Computed values

w-aluminium nitride, Re_Al, q = +2, S = 2/2, without phonon–carrier scattering, orientational average by PBEsol (partly with r2SCAN force constants) + T-matrix and Boltzmann transport (remark: the same calculation in r2SCAN missed its lab check on dopants that give free carriers; the defect's scattering is probably a little low; leaves out scattering by the defect's spin or reorientation) → number density of defects degrading the 300 K lattice thermal conductivity by 10% 1.4e+18 cm⁻³, number density of defects degrading the 300 K lattice thermal conductivity by 50% 3e+19 cm⁻³
AlH2Cl(ads) on Al3Sc(111) with Al/Sc termination by optB88-vdW//rev-vdW-DF2 (remark: the same calculation in rev-vdW-DF2 missed its lab check on binding energies; some starts fell apart, so it may be short-lived) → Gibbs free energy change on adsorption (harmonic) at 200 °C and 10 Pa -0.44 eV, Gibbs free energy change on adsorption (harmonic) at 300 °C and 10 Pa -0.19 eV, Gibbs free energy change on adsorption (harmonic) at 400 °C and 10 Pa 0.06 eV
substitutional fluorine impurity (F_O) in amorphous InGaZnO4, oxygen site, original nearest neighbors: Zn 1.97 Å, In 2.06 Å, In 2.20 Å, In 2.21 Å by r2SCAN (remark: a learned potential made the glass; not checked against measurements; one site in one model; the ion has left its site, so it's more like an interstitial near a neutral vacancy) → charge-state transition level (+/-) under the CBM -0.22 eV
wurtzite gallium mononitride, (v_Ga + B_Ga) complex, total magnetic moment 1 μB for q = +2 and 0 μB for q = +1, metastable configuration at q = +1 by HSE06 (remark: the same atoms are lower as another defect; the spin is unsure; may be a broken-symmetry spin state; the carrier changes its orbital on the way; such barriers missed their lab check, and real ones can be far lower) → Eb (Marcus), electron capture, q = +2 1.61 eV, classical hole-capture energy barrier from the crossing of the configuration-coordinate curves, initial charge +1 0.00 eV, Marcus barrier for valence-band hole capture by the +1 charge state 0.00 eV
bare rutile TiO2(110), etch step *Ti + *OH + HBr(g) → *Ti-Br + H2O(g) (HBr turning OH into H2O; once the site has reacted with 1 HBr), 1.15 nm² cell by r2SCAN+rVV10 (remark: sensitive to the slab's thickness) → equilibrium length of the newly formed Ti-Br bond in the optimized product structure 2.38 angstrom
aqueous [Fe(C2H3N3)(H2O)5]²⁺, octahedral, quintet, ligand bound by 1 ring N, protonated at ring N; ligand, in any protonation state: 1,2,4-triazole by ωB97M-V/SMD//B3LYP-D4 with no outer waters → orbital energy of the HOMO -8.906 eV, energy of the lowest unoccupied molecular orbital (which may be diffuse) 0.379 eV, continuum solvation free energy ΔG_solv -863.2 kJ mol⁻¹, electric dipole moment with respect to the center of mass 10.63 D
Si-terminated fluorite CoSi2(111) / 4 atomic planes of bcc Mo(110) / Si-terminated fluorite CoSi2(111) junction, films in order from the bottom, supercell of 8/15/8 surface cells, strained ≤ 3% to match, close-packed rows of each film at 5° then 5° to those of the film below, no misorientation between the two leads by r2SCAN (remark: this method missed its lab check; an idealized interface) → work of adhesion (W_adh) of the upper CoSi2 to the Mo interlayer 3.64 J/m^2
zb-AlN:Yb with Yb on 16.7% of cation sites, fully relaxed, single Al40Yb8N48 SQS by LDA (remark: not checked against measurements) → lattice parameter a 4.463 angstrom
diamond cubic Si [Fd-3m], In on Si's site next to a vacancy of Si, charge -1, spin 1, about D3d symmetry, nucleus: Si with 4 Si at 2.36 to 2.38 Å, 3.94 Å from the atom with the most spin, mean of 6 alike by HSE06 → N↑ − N↓ in the atom's Voronoi cell 0.013 electrons, l = 0 projected spin population in the atom's PAW sphere 0.001 electrons, atomic p spin population ρp (PAW sphere) 0.005 electrons
Li2PtH2 [Immm, No. 71], structure optimized with r2SCAN, axes chosen so that c > b > a by r2SCAN + Boltzmann transport with a constant mean free path (remark: not checked against measurements) → transverse orbital magnetoresistance ratio averaged over three axes for field times mean free path of 100 T nm 0.90 %, transverse orbital magnetoresistance ratio averaged over three axes for field times mean free path of 1000 T nm 26 %, longitudinal orbital MR (three-axis average, field × mean free path = 100 T nm) 0.88 %, longitudinal orbital MR (three-axis average, field × mean free path = 1000 T nm) 23 %
amorphous In-Ga-Zn oxide (In:Ga:Zn = 1:3:2), Ga atom (bonded to 4 O; 2.54 Å from the defect) at interstitial H (charge -1; as a hydroxyl; nearest metals Zn at 2.2 Å, Ga at 2.5 Å, Ga at 2.7 Å, In at 2.8 Å and Ga at 3.0 Å) by r2SCAN (remark: not checked against measurements; a learned potential made the glass; it may ionize in a larger cell; metals trap two of the electrons, and in HSE06 such forms are almost never as stable as charge +1; includes a lasting rearrangement of the glass; without the cell's charged background, about 0.2 eV higher per unit of positive charge; with the core hole its sign may differ) → initial-state Ga 1s core-level shift (CLS) from the mean Ga binding energy in the defect-free film -0.23 eV, initial-state ΔBE(Ga 1s) vs. the same atom without the defect -0.07 eV
a-InGaZnO (In:Ga:Zn = 3:1:2), O atom (bonded to 4 In at 2.06 to 2.36 Å), quenched, defect-free, sample ID 6 by LAK on r2SCAN geometries (remark: such values missed their lab check; a learned potential made the glass) → ¹⁷O QCC (C_Q) 1.93 MHz
SnO2:H (P42/mnm, 1.56% of O sites, [H] = 8.6×10²⁰ cm⁻³), periodically repeated neutral dopants, lattice constants fixed at the undoped r2SCAN values, no SOC by r2SCAN (remark: the same calculation in HSE06 missed its lab check) → computed band-gap change ΔEg for jellium electron doping of the pure host to the same carrier concentration -0.005 eV, absorption-edge blueshift for the pristine host with as many added electrons and a uniform compensating background 1.276 eV, m*e,opt of the undoped host at matched carrier density with jellium compensation 0.376 m0, unscreened plasma frequency of the undoped host with the same number of electrons in a jellium background 1.78 eV
Ir(cyclo[C(CH2)CHCHCHCH])(chd) adsorbed on Ir(111), chd: 1,3-cyclohexadiene by rev-vdW-DF2 (remark: this method missed its lab check) → formation energy, ΔE_form, using solid Ir, CH4 gas and H2 gas as references 10.07 eV
GaAl7N8 [Cm, No. 8], C_Al, ordered-alloy cell, site 4b, N coordination number 4, mean interatomic distance to these N atoms 1.89 Å by HSE06 (remark: this method missed its lab check on levels) → no-phonon line energy for hole trapping by the defect in charge state 0 3.76 eV, Franck-Condon shift dFC for capture of a hole by a center of charge 0 1.23 eV, average phonon energy for hole capture in charge state 0 76 meV, lower bound on the Huang–Rhys factor S for hole capture in charge state 0 16.2, classical barrier for nonradiative hole capture in charge state 0 1.31 eV, peak photon energy emitted if hole capture by the 0 charge state is radiative 2.53 eV
TS1 (aqueous Si–O cleavage by H2PO4⁻, Si(OSiH3)F2-OSiH3 cluster model of SiO2), 3 further explicit waters, etchant at 1 mol/L, associative path; at this point: Si-O forms by B3LYP-D4/C-PCM → Si–O(leaving group) distance 1.612 angstrom, magnitude of the unstable-mode frequency 98 cm-1, Si···O distance for the bond being formed 2.395 angstrom, angle between the incoming and leaving groups at the reaction center 80 deg
the gas-phase insertion Al(CH3)2Cl + SiCl2 → Al(SiCl2CH3)(CH3)Cl by ωB97X-D3(BJ) → Hirshfeld (stockholder) charge of aluminum in the product 0.47 e, Hirshfeld (stockholder) charge of silicon in the product 0.21 e
non-polar orthorhombic (Pbcn) HfO2 with Ta on 6.25% of the cation sites and N on 3.12% of the anion sites, stress-free, one quasi-random Hf30Ta2O62N2 cell by LDA (remark: not checked against measurements) → computed electronic band gap (counting any defect levels) 3.7 eV
amorphous SiO2 with 4.1 OH per 100 Å² of surface, reaction Ru(PhEt)(Et-chd) → Ru(PhEt)* + Et-chd (Ru(PhEt)(Et-chd) = (1-ethyl-1,4-cyclohexadiene)(ethylbenzene)ruthenium) at a full inhibitor layer of bis(dimethylamino)dimethylsilane (bound by SiMe2(NMe2)2 + H* → SiC4H12N* + C2H7N; 2.1 per nm²), 10 Pa gas pressure, 1.45 nm² cell by transition-state theory on r2SCAN+rVV10 (remark: not checked against measurements; from a constrained structure, not a true saddle; one patch of a glass that a learned potential made; the slab has a lower form; the true top may be higher; with estimated vibrations) → Arrhenius parameter Ea for the rate constant from the adsorbed state at 250 °C 2.94 eV, log10 A (s⁻¹), reaction from the adsorbed state, 250 °C 13.1, log10 of the rate constant from the adsorbed state in s⁻¹ at 250 °C -15.3, log10 of the reaction probability at 250 °C -27.2
polar o-ZrO2 co-doped on the cation sublattice with Al (12.5%) and Nb (12.5%), mechanically free, single Zr24Al4Nb4O64 SQS, monodomain, long axis as 1, polarization as 3, sign of P taken from the fluorite reference by r2SCAN+rVV10 → clamped-ion e33 0.53 C m⁻², e33 (internal-strain contribution) -2.36 C m⁻², C33 at fixed internal atomic coordinates 440 GPa
m-phase Hf0.5Zr0.5O2 (P21/c) with a titanium content of 6.25% of all cations, coherent with the (001) plane of the polar phase at 0% biaxial strain, in its own most stable orientation, one SQS supercell (Hf15Zr15Ti2O64) by r2SCAN+rVV10 → ECN of Ti 5.9, average bond length of Ti 2.016 angstrom, ECN of Hf 6.8, average bond length of Hf 2.127 angstrom, ECN of Zr 6.7, average bond length of Zr 2.137 angstrom
wurtzite-structure AlN containing 8.33 at.% magnesium and 8.33 at.% hafnium relative to total cations, (0001)-oriented film at -3% biaxial strain, single Al40Mg4Hf4N48 special quasirandom structure by LDA (remark: not checked against measurements) → static relative permittivity εr normal to c at constant strain 8.38, ε33^S (static) 10.40
gaseous Al(CH3CH(CH2)CH3)3, 10 Pa in a N2 background of 100 Pa by PBE0-D3(BJ) (remark: not checked against measurements) → log10 of the equilibrium share of formula units existing as monomer at 100 °C 0.0, log10 of the equilibrium share of formula units existing as monomer at 200 °C 0.0, log10 of the equilibrium share of formula units existing as monomer at 300 °C 0.0, log10 of the equilibrium share of formula units existing as monomer at 400 °C 0.0
an As dangling bond (backed by two Ga) near the interface of Al2O3 on As-terminated GaAs(001), 0.7 Å into the GaAs from interface 1, the upper As-terminated (001) face of GaAs against Al2O3, total charge 0, reaction: As• + H2 → As-H + H by HSE06 (remark: one path at one site in one model; the released atom ends up bonded, not free; not checked against measurements) → EIS − E(DB⁰) − E(H2, gas) 0.23 eV, asymptotic reaction energy (separated reactants to separated products) 1.69 eV